MnNiAl (P4/nmm) was studied in HSE, where its density of states N(E) averaged over approximately EF ± 0.2 eV equals 0.482 states/eV per atom, its Hill-averaged shear modulus GH equals 98.51 GPa, its aggregate Young's modulus Y (VRH) equals 252.3 GPa, its C11 equals 278.5 GPa, its C12 equals 134.8 GPa and its C13 equals 158.2 GPa. Within vdW-DF3-opt2, rhombohedral Al2 Ca1 P2 (R-3m) (remark: doubtful: the gap is so narrow that the bands may be inverted) is found to have a hole conductivity effective mass (directional harmonic mean) of 0.220 m_e. hexagonal Al1 Cu1 (P6/mmm) (-1.2% [1-100] uniaxial strain) was studied in WC, where its density of states N(E) averaged over approximately EF ± 0.2 eV equals 0.306 states/eV per atom. tetragonal Ag1 As1 Na2 O4 (I-4) was studied in MACE-MPA-0 (machine-learned potential) (remark: without LO-TO splitting), where its highest phonon wavenumber at q = 0 (without LO–TO splitting) equals 745 cm⁻¹. tetragonal Rh2 Ru1 Ta1 (P4/mmm) (fixed TaRh2Ni cell) was studied in HSE, where its calculated bandgap energy equals 0.00 eV. orthorhombic Al1 O1 P1 Zn1 (Pca21) was studied in SevenNet-l3i5 (machine-learned potential), where its ΔEf equals -1.04 eV/atom. hexagonal Au1 Ba1 O2 (P63/mmc) (+2.25% [0001]/[11-20] shear strain) was studied in HSE, where its density of states N(E) averaged over approximately EF ± 0.2 eV equals 1.414 states/eV per atom, its energy relative to the unstrained structure equals 0.296 meV atom⁻¹ and its shear stress σs equals 0.179 GPa. Within r²SCAN, monoclinic Cd2 Hg1 Mg3 S6 (C2/m) (remark: doubtful: it includes the strain energy of another functional's geometry) is found to have a ΔEf of -0.95 eV/atom. tetragonal Au1 Ta1 (P4/nmm) (-2.4% [100] uniaxial strain) was studied in r²SCAN (remark: without LO-TO splitting), where its highest phonon wavenumber at q = 0 (without LO–TO splitting) equals 184 cm⁻¹. Within GGA-PBEsol, tetragonal Al2 Fe1 Mn1 (P4/mmm) ((100)-plane biaxial strain: +2%) is found to have a unit-cell edge length c of 6.027 Å, a volumetric mass density of 5.559 g/cm^3, a mean nearest-neighbour (NN) spacing of 2.488 Å, a smallest first-neighbour distance of aluminum of 2.453 Å, a distance from Al to its farthest first-shell neighbor of 2.909 Å and a perpendicular strain ε⊥ along the (100) normal of -1.598 %. Within TPSS, tetragonal In2 Si2 Y1 (I4/mmm) is found to have a density of states N(E) averaged over approximately EF ± 0.2 eV of 0.540 states/eV per atom. Within r²SCAN, rhombohedral B6 Ti2 Zr1 (R-3m) is found to have a ΔEf of -1.06 eV/atom.